DFT results

r2SCAN+rVV10 run on GaN(10-10), with one NH2 on each top Ga and one H on each top N, band of the antisymmetric Si-C stretch of CH3 bonded to Si (mixed with the rock of CH3 bonded to Si; 2 modes per cell) at the reacting site after the step N-H* + SiMe3(NMe2) → N-SiMe3* + HNMe2, 1.0 nm² cell (remark: the product may have lower forms) finished: mean length of the stretching bonds = 1.876 Å, Cartesian force constant between the bond's two atoms (along the bond) = 14.2 eV/Å², share of the named motion in the band = 60 %